Task: estimate the GGA-PBEsol result for Zr2SnO3 in P-6m2 (on the lattice of Zr2GeO3).
Answer: mean nearest-neighbor separation 2.285 Å and mean distance between the tin site and the 14 closest atoms 3.000 Å